Calculated properties

Calculations on a surface O atom (bonded to H and 3 Zn; donating an H bond to O; 1.6 Å below the adsorbate-free surface's top heavy atom) beside reacted EtSH (split into C2H5S (on Zn) and H2O (with OH from the slab, with no bond to the surface)) on hydroxylated wurtzite ZnO(10-10) bearing terminal OH, bridging OH and H2O at 3.0, 3.0 and 3.0 per nm² respectively (surface concentration Γ = 0.75 nm⁻²) with r2SCAN+rVV10 (remark: other products may be lower) yield an oxygen–hydrogen bond length of 1.02 Å, a smallest bond length d(O–Zn) of 1.98 Å, a longest O–Zn bond of 2.01 Å and a d(H···O) of the donated H-bond of 1.58 Å.
Calculations on an O atom (bonded to H, and to Ti of the surface) of intact adsorbed OH on fully NH-covered TiN(111), with NH on the N sites that continue the bulk lattice (surface concentration Γ = 1.08 nm⁻²) with r2SCAN+rVV10 (remark: an idealized termination; a bond of the surface opens) yield an oxygen–hydrogen bond length of 0.96 Å, an O(adsorbate)-Ti(surface) bond distance of 1.82 Å and a height along the surface normal, measured from the adsorbate-free slab's topmost heavy atom of 2.5 Å.
With r2SCAN+rVV10, we obtain for a surface O atom (bonded to H and Hf, and to Mg of the adsorbate; 0.2 Å below the adsorbate-free surface's top heavy atom) beside the adsorbed product of the step O-H* + MgCp2 → O-Mg(C5H5)* + CpH on hydroxylated (-111) facet of m-HfO2 bearing 2.3 terminal and 2.3 bridging OH groups plus 2.3 adsorbed H2O per nm² (surface concentration Γ = 0.76 nm⁻²) (remark: the product may have lower forms) an oxygen–hydrogen bond length of 0.96 Å, an oxygen–hafnium bond length of 2.13 Å and an O–Mg bond length to the adsorbate of 1.96 Å.
With r2SCAN+rVV10, we obtain for an O atom (bonded to H and O) of intact adsorbed H2O2 on bare Si0.5Ge0.5(100), with buckled dimers (p(2×2)) (coverage 0.82 per nm²) (remark: one random arrangement of the alloy; at best metastable, as a reacted form is lower) an oxygen–hydrogen bond length of 0.99 Å, a d_O-O of 1.47 Å and a height along the surface normal, measured from the adsorbate-free slab's topmost heavy atom of 2.2 Å.
With r2SCAN+rVV10, we obtain for an O atom (bonded to H and C, and to Ta of the surface) of intact adsorbed EtOH on amorphous Ta2O5 bearing 4.7 OH groups per square nanometer (surface concentration Γ = 0.79 nm⁻²) (remark: one small patch, and a learned potential made the glass; the surface is metastable, as it has a lower form) an oxygen–hydrogen bond length of 0.97 Å, an oxygen–carbon bond length of 1.46 Å, an O(adsorbate)-Ta(surface) bond distance of 2.25 Å and a height along the surface normal, measured from the adsorbate-free slab's topmost heavy atom of -1.2 Å.
Calculations on a surface O atom (bonded to H and 2 Zr, and to Hf of the adsorbate; 0.2 Å above the adsorbate-free surface's top heavy atom) beside the adsorbed product of the step O-Hf(NEtMe)3* + H2O → O-Hf(NEtMe)2(OH)* + HNEtMe (earlier: Hf(NEtMe)4 binds at O-H and loses NEtMe as HNEtMe) on ZrO2(001) (monoclinic, hydroxylated, bridging OH at 7.5 nm⁻²) (surface concentration Γ = 0.93 nm⁻²) with r2SCAN+rVV10 (remark: the product may have lower forms) yield an oxygen–hydrogen bond length of 0.96 Å, a smallest bond length d(O–Zr) of 2.25 Å, a longest O–Zr bond of 2.40 Å and an O–Hf bond length to the adsorbate of 2.19 Å.
With r2SCAN+rVV10, we obtain for an O atom (bonded to H and C, and to 2 Ta of the surface) of intact adsorbed iPrOH on bare Ta(110) (coverage 0.81 per nm²) (remark: at best metastable, as a reacted form is lower) an oxygen–hydrogen bond length of 0.98 Å, an oxygen–carbon bond length of 1.51 Å, a smallest r(O–Ta) to a substrate atom of 2.36 Å, a maximum O–Ta bond distance to the substrate of 2.39 Å and a height along the surface normal, measured from the adsorbate-free slab's topmost heavy atom of 1.9 Å.
With r2SCAN+rVV10, we obtain for an O atom (bonded to H and C; donating an H bond to O) of intact adsorbed acetic acid on TiO2(101) (anatase, clean surface) (surface concentration Γ = 0.86 nm⁻²) an oxygen–hydrogen bond length of 1.02 Å, an oxygen–carbon bond length of 1.30 Å, a d(H···O) of the donated H-bond of 1.56 Å and a height along the surface normal, measured from the adsorbate-free slab's topmost heavy atom of 2.0 Å.